First-principles data

Formula; Symmetry; System; Method; Remark; Result
LaCl3(10-10); -; reaction La* + 3 Cl* + 2 THF(g) → La vacancy + LaCl3(THF)2(g) at a top La atom (originally bonded to 8 Cl), 1.96 nm² cell; RPBE//r2SCAN+rVV10; not checked against measurements; net reaction energy per atom removed 0.80 eV
4H-carborundum; -; gallium-for-silicon substitution paired with a gallium-for-silicon substitution, global-minimum configuration found for each charge state; DD-r2SCAN; "the spin is unsure; not checked against measurements"; "Ω_rel at q = 0 8.3 Å3; formation energy sensitivity to equibiaxial tensile strain in the (001) plane for the defect with charge 0, ∂E_form/∂ε -142 meV/%; dE_f/dε for uniaxial stress ∥ [100] (ε > 0 in tension, q = 0, min. over orientations) -116 meV/%; dE_f/dε for uniaxial stress ∥ [100] (ε > 0 in tension, q = 0, max. over orientations) 62 meV/%"
ordered Mg₀.₇₅Cd₀.₂₅Te; P4̄3m; arsenic-for-cadmium substitution, chemically ordered alloy; r2SCAN+rVV10 with HSE06 band edges; a further charge may be stable; "maximum stable charge state 1 e; minimum stable charge q_min -1 e"
OH-terminated α-cristobalite SiO₂(101) with 4.9 OH nm⁻² as single silanols; -; "reaction O-Si(OH)(OEt)2* + H2O → O-Si(OH)2(OEt)* + EtOH (co-reactant's ligand exchange; following O-H* + Si(OEt)4 → O-Si(OEt)3* + EtOH and then O-Si(OEt)3* + H2O → O-Si(OH)(OEt)2* + EtOH; the grafted Si is bonded to one O of the surface), calculated in a cell of 1.63 square nanometers"; transition-state theory on HSE06-D3(BJ)//r2SCAN+rVV10; "r2SCAN+rVV10 missed its lab check on barriers; a higher saddle may lie on the way"; "log10 k for the surface reaction of the adsorbed reactant (k in s⁻¹, 300 °C) 0.9; log10 k for the surface reaction of the adsorbed reactant (k in s⁻¹, 400 °C) 2.5"
hydroxylated α-Al₂O₃(0001) (15.3 bridging OH/nm²); -; "band of the bend of OH bonded to two Al (mixed with the rock of CH3 bonded to Si; the lower in wavenumber of 2 such; 3 modes per cell) at the reacting site before the step O-SiMe3* + ZnEt2 → O-ZnEt* + SiMe3Et (earlier: SiMe3(NMe2) binds at O-H and loses NMe2 as HNMe2), cell covering 1.4 square nanometres"; DFT (PBEsol); "not checked against measurements; rough, from few k-points"; in-plane IR intensity per cell (x + y) 520 km/mol
near-interface H interstitial in the o-Hf₀.₅Zr₀.₅O₂(100)/a-Al₂O₃ stack; -; 0.2 Å from interface 2 on the orthorhombic Hf₀.₅Zr₀.₅O₂ side, q = +1: bonded to 1 O, q = -1: bonded to 1 Al; r2SCAN meta-GGA; "one site in one model; the H stays a proton, with its electrons on the stack's own atoms; its depth differs with its charge; the same calculation in HSE06 missed its lab check"; defect effective U parameter centered on charge state 0 -2.54 eV
the aqueous cleavage of the Si-Ge bond of Si(GeH3)(OH)2-GeH3 (a cluster model of SiGe) by water; -; 2 further explicit waters, in pure water, associative path; ωB97M-V/C-PCM//B3LYP-D4; this method missed its lab check; "G_rel of the reactant complex (RC) at 25 °C, with the infinitely separated reactants set to zero 8.7 kJ mol⁻¹; free energy of the Si–O bond-forming transition state TS1 relative to the isolated reactants at 25 °C 59.1 kJ mol⁻¹; Gibbs energy change from the separated reactants to the first intermediate (adduct) at 25 °C 53.3 kJ mol⁻¹; Gibbs free energy of TS2 (Si–Ge bond cleavage) relative to the separated reactants at 25 °C 78.4 kJ mol⁻¹; relative free energy of the bond-cleaved second intermediate bearing a new group on its center (25 °C, sum of isolated reactants set to zero) 74.7 kJ mol⁻¹; free energy of the H-transfer transition state TS3 relative to the isolated reactants at 25 °C 84.6 kJ mol⁻¹"
bare Si(100), with buckled dimers (p(2×2)); -; one impact of a neutral 50 eV Ar atom, incident at 55° from the normal, on a line that passes 1.52 Å from Si 0.7 Å below the top and 1.34 Å from Si 1.4 Å below the top, slab at 0 K, depths below the host's highest atom, negative above it; r2SCAN molecular dynamics; one trajectory, not a mean; instantaneous projectile kinetic energy (t = 290.8 fs) 1.07 eV
gaseous SeH(hmds); -; name: (bis(trimethylsilyl)amido)hydridoselenium; G0W0@ωB97X-D3(BJ)//ωB97X-D3(BJ); -; "EB of occupied level 1 (numbered from the HOMO, degenerate levels grouped) 8.7 eV; EB of occupied level 2 (numbered from the HOMO, degenerate levels grouped) 9.1 eV; EB of occupied level 3 (numbered from the HOMO, degenerate levels grouped) 10.8 eV; EB of occupied level 4 (numbered from the HOMO, degenerate levels grouped) 11.3 eV; EB of occupied level 5 (numbered from the HOMO, degenerate levels grouped) 12.2 eV; EB of occupied level 6 (numbered from the HOMO, degenerate levels grouped) 12.4 eV"
the product complex of the gas-phase ligand exchange TiF4 + GeH4 → TiHF3 + GeH3F; -; singlet; ωB97X-D3(BJ); -; "relative entropy at 298 K and 1 bar (vs. separated reactants) -108.2 J/(mol K); Hirshfeld charge of the first reactant fragment -0.23 e"
free-standing monolayer 1H-MoS₂ with three empty S columns encircling one ring and one adsorbed Nb atom; -; where the adatom comes to rest; r2SCAN+rVV10; -; "Bader effective charge of Nb, positive for electron loss 0.81 e; Hirshfeld spin population of Nb, N↑ − N↓ 0.03 μB; N↑ − N↓ 1 μB; d_min(Nb–Mo) 2.55 angstrom; d_min(Nb–S) 2.68 angstrom"
diamond(111) fully terminated by H, one H per top-layer C atom; -; ordered monolayer of the alkyne C20H38 (C-H* + R-C≡CH → C-CH=CHR*, R = octadecyl), surface density 5.21 molecules per nm², 2 in each cell; r2SCAN+rVV10 on rev-vdW-DF2 geometries; "this kind of calculation missed its lab check; such changes were mostly too negative"; ΔΦ (vacuum level shift, no band bending) -0.36 eV
N/Ni(111) (ferromagnetic); -; 2 N* per cell, areal density 4.2 nm⁻², weakest-binding N at its minimum-energy site, other N* staying adsorbed; rev-vdW-DF2; -; "largest shift in a host atom's position caused by all nitrogen atoms in the cell 0.10 angstrom; host deformation energy E_def (per cell, all N atoms combined) 0.18 eV"
beta-gallia; C2/m; fluorine-for-oxygen substitution paired with a lithium-for-gallium substitution, charge +2, spin 3/2, on the Ga site with 4 O at a mean 1.84 Å and the O site with 4 Ga at a mean 2.01 Å, about Cs symmetry, nucleus: Ga with 4 O at 1.82 to 1.89 Å, 3.55 Å from the atom with the most spin, mean of 2 alike; PBEsol on HSE06 geometries; "the ground state is unsure; the isotropic part lacks core polarization"; "⁶⁹Ga isotropic hyperfine coupling -23.9 MHz; ⁶⁹Ga anisotropic hyperfine parameter b (A∥ = a + 2b) 0.46 MHz"
β-Si₃N₄(0001) with surface group densities of 6.0 nm⁻² for NH₂ and 6.0 nm⁻² for NH; -; "etch step (*N)2(*NH)Ti(NH2) + HF(g) → (*N)2(*NH)TiF + NH3(g) (HF replacing NH2; Ti in place of the reacting Si atom), computational cell spanning 1.50 nm² in the surface plane"; r2SCAN+rVV10; -; shift in the out-of-plane dipole per cell relative to the pre-step surface (positive toward vacuum, after reaction and loss of any volatile product) -0.20 e Å
surface reaction BHI₂_ads → BHI_ads + I_ads on single-crystal Mo(110); -; -; r2SCAN+rVV10//rev-vdW-DF2; "the same calculation in rev-vdW-DF2 missed its lab check; no saddle, as the path falls straight to the products; further bonds break past the saddle; the top lies below the separated reactants or products"; "activation energy along the proposed path, from the adsorbed reactant -0.07 eV; E_max of the proposed path vs. gas-phase reactant -1.62 eV"
InGaZnO₄ in a low-density amorphous state at 4.75 g/cm³; -; "O atom (bonded to 1 In, 1 Ga and 1 Zn; 3.06 Å from the defect) at an O vacancy (charge 0; the missing O was bonded to 2 In and 1 Ga; nearest metals Ga at 1.4 Å, In at 2.0 Å, In at 2.0 Å, Ga at 3.1 Å and Zn at 3.1 Å)"; r2SCAN meta-GGA; "not checked against measurements; a learned potential made the glass; with the core hole its sign may differ"; "O 1s BE shift (initial state only) vs. mean O BE of the defect-free film -0.26 eV; initial-state contribution to the O 1s binding energy shift, referenced to the same atom with no defect present -0.44 eV"
CHCHCCHCHCHC* dissociation to CHCCHCHCHC* and CH* on the mixed Ni/Si termination of NiSi(010) (b < a < c setting); -; -; harmonic transition-state theory on r2SCAN+rVV10//rev-vdW-DF2; "the same calculation in rev-vdW-DF2 missed its lab check on barriers; the surface itself rearranges; the barrier may be too low, as DFT didn't follow the whole path"; "log₁₀ of the forward rate constant kf (s⁻¹) at 200 °C -1.3; log₁₀ of the forward rate constant kf (s⁻¹) at 300 °C 1.3; log₁₀ of the forward rate constant kf (s⁻¹) at 400 °C 3.1; log10 of the backward rate constant in site⁻¹ s⁻¹ at 300 °C and unit coverages 3.3"
glassy SrTiO₃; -; reaction Ti-O + H2 → Ti-H + H-O of one molecule with one Ti-O bond, at one 1.74 Å bond picked as typical, with the attacked Ti bonded to 5 O, and the leaving O to 1 Ti and 3 Sr at angles of 111°, 127° and 142° to the bond, with the molecule beside it, before it reacts; r2SCAN+rVV10; "a learned potential made the glass; other bonds change too"; "Bader charge on Ti at the site of attack 2.26 e; q_Bader(leaving O) -1.20 e; Bader charge q of the attacking H from the incoming molecule 0.05 e; QTAIM charge of the transferred H atom -0.09 e"
amorphous InGaZnO_x (In/Ga/Zn molar ratio 1/2/1); -; "Ga atom (neighbours O at 1.86, 1.87 and 1.90 Å; H at 1.57 Å; nearest metal Zn at 2.99 Å; 1.57 Å from the defect) at an O vacancy holding two H (charge +2; as one H on metal and a hydroxyl; the missing O was bonded to 2 Ga and 1 Zn; nearest metals Ga at 1.6 Å, Zn at 2.7 Å, Ga at 2.8 Å, Ga at 2.8 Å and Ga at 3.1 Å)"; r2SCAN meta-GGA; "not checked against measurements; a learned potential made the glass; without the cell's charged background, about 0.2 eV higher per unit of positive charge; with the core hole its sign may differ"; "Ga 1s BE shift (initial state only) vs. mean Ga BE of the defect-free film 0.22 eV; initial-state contribution to the Ga 1s binding energy shift, referenced to the same atom with no defect present 0.14 eV"
O-adsorbed Nb(110) (θ = 13.0 O/nm², initially adsorbate-free surface); -; simulation cell with a 0.92 nm² cross-section parallel to the surface; r2SCAN+rVV10; -; number of cleaved back bonds in the supercell 0
SiF₃-NHSi(NH₂)₃ + H2O reaction in aqueous solution (Si–N cleavage, silicon nitride cluster model); -; associative pathway in pure water, 3 extra explicit H2O; ωB97M-V/SMD//B3LYP-D4; "this method missed its lab check; the vibrations don't confirm a saddle"; ΔE‡_el (separated reactants → TS1, Si-O bond formation) -26.2 kJ mol⁻¹
monoclinic zirconium oxide; -; nickel-for-zirconium substitution, N↑ − N↓ equivalent to 2 μB at q = +2 and 1 μB at q = +1, higher-lying local minimum at q = +2; HISS; "the same atoms are lower as another defect; a lower electronic state was found; such values missed their lab check"; emission linewidth at 0 K for electron capture by the +2 charge state 0.59 eV
amorphous Ta₂O₅ with a surface OH concentration of 4.7 × 10¹⁴ cm⁻²; -; etch step *Ta + *OH + HCl(g) → *Ta-Cl + H2O(g) (HCl turning OH into H2O), simulation cell with a 1.27 nm² cross-section parallel to the surface; RPBE//r2SCAN+rVV10; "not checked against measurements; a barrierless path may exist; a better way to the gas may need less; a higher saddle may lie on the way; one patch of a glass that a learned potential made; the saddle covers only a later part of the step; the surface is metastable, as it has a lower form"; effective activation energy Ea,eff (largest uphill climb from any state to a later one, desorption included) 1.17 eV
aqueous [Y(C4H3O6)(H2O)5]; -; "square antiprismatic, singlet, ligand bound by 1 alcohol O and 2 carboxyl O, protonated at alcohol O; ligand, in any protonation state: L-tartrate"; B3LYP-D4/C-PCM with 12 explicit outer waters; -; "mean Y–O(alcohol) bond length 2.286 angstrom; avg. d(Y–O_carboxyl) 2.383 angstrom; mean Y–O(aqua) distance 2.444 angstrom; number of H-bonds donated by the solute to the outer waters 9; number of hydrogen bonds accepted from outer-sphere water molecules 9"
O vacancy near the interface between amorphous SiO₂ and monolayer MoS₂, SiO₂ on top; -; 4.5 Å into the amorphous SiO2 from interface 1, total charge 0, reaction: Si-Si + H2O → Si-OH + H-Si; r2SCAN+rVV10; "one path at one site in one model; may include a change elsewhere in the stack; the reactants have a lower arrangement; the products have a lower arrangement; not checked against measurements"; ΔE = E_final − E_initial -0.67 eV
aqueous oxidation of the Ge-Ge bond of Ge(OH)2-Ge on an edge of a ten-atom cage cut from germanium and capped with H, as on a (100) face (a cluster model of germanium) by HO2⁻; -; explicit solvation by 3 extra waters, 1 molar etchant, oxidation in more than one elementary step; LC-ωPBE-D3(BJ)/SMD//B3LYP-D4; this method missed its lab check; "G_rel of the reactant complex (RC) at 25 °C, with the infinitely separated reactants set to zero 4.8 kJ mol⁻¹; free energy of the Ge–O bond-forming transition state TS1 relative to the isolated reactants at 25 °C 38.7 kJ mol⁻¹; ΔG(separated reactants → intermediate adduct) at 25 °C 20.0 kJ mol⁻¹; Gibbs free energy of TS2 (Ge–O formation, Ge–Ge and O–O cleavage, H transfer) relative to the separated reactants at 25 °C 94.0 kJ mol⁻¹; Gibbs energy ΔG of the post-reactive complex relative to the reactants at infinite separation (25 °C) -354.6 kJ mol⁻¹"
Si(OSiH₃)(CH₃)₂–OSiH₃ + F⁻(aq) (Si–O cleavage, low-k OSG cluster model); -; extra explicit waters: 3, etchant: 1 M, mechanism: associative; PBE0-D3(BJ)/SMD//B3LYP-D4; this method missed its lab check; "G_rel of the reactant complex (RC) at 25 °C, with the infinitely separated reactants set to zero 38.1 kJ mol⁻¹; ΔG(separated reactants → intermediate adduct) at 25 °C 74.6 kJ mol⁻¹; Gibbs free energy of TS2 (Si–O bond cleavage) relative to the separated reactants at 25 °C 88.5 kJ mol⁻¹; Gibbs energy ΔG of the post-reactive complex relative to the reactants at infinite separation (25 °C) 56.7 kJ mol⁻¹"
the gas-phase ligand exchange BBr2CH3 + Al(CH3)3 → BBr(CH3)2 + Al(CH3)2Br; -; -; PW6B95-D3(BJ)//ωB97X-D3(BJ); not checked against measurements; ΔHr(T = 298 K) -107.9 kJ mol⁻¹
amorphous InGaZnO_x (In/Ga/Zn molar ratio 2/1/3); -; Zn atom (bonded to 4 O at 1.89 to 2.00 Å), quenched structure 3, no defects; r2SCAN with semicore states; "such values missed their lab check; a learned potential made the glass"; ⁶⁷Zn quadrupolar coupling constant C_Q -19.2 MHz
amorphous In-Zn oxide (In:Zn = 2:1); -; "Zn atom (bonded to 4 O; 3.96 Å from the defect) at an O vacancy holding one H (charge -1; as H on metal; the missing O was bonded to 2 In and 1 Zn; nearest metals In at 1.4 Å, In at 2.0 Å, Zn at 3.1 Å, Zn at 3.2 Å and In at 3.7 Å)"; HSE06 on r2SCAN geometries; "such values missed their lab check; a learned potential made the glass; metals trap two of the electrons, and in HSE06 such forms are almost never as stable as charge +1; includes a lasting rearrangement of the glass"; ⁶⁷Zn quadrupolar coupling constant C_Q 33.0 MHz
cobalt disilicide (CoSi₂); Fm3̄m; C1 fluorite lattice, fully relaxed shear along [112̄] on the (111) plane; r2SCAN meta-GGA; -; interatomic distance of the Si-Si neighbours stretched most by the load at 17.5% strain in shear 2.899 angstrom